Calculated properties

Crystal  System  Method  Remark  Energy change on moving Al from the slab center to the given site (negative if downhill) [eV per Al]
slab model of the orthorhombic Pca21 ZrO2 (111) surface (free-standing, 6 cation layers)  polar axis c, with 1 × (OH⁻ added on the positive face and H⁺ added on the negative face), doped with 1 Al for Zr and 1 interstitial H per 46 Å² cell, dopants in the outermost cation layer at the polarization's negative face  r2SCAN on r2SCAN+rVV10 geometries  the same calculation in r2SCAN+rVV10 missed its lab check; includes a lasting rearrangement of the host  -1.126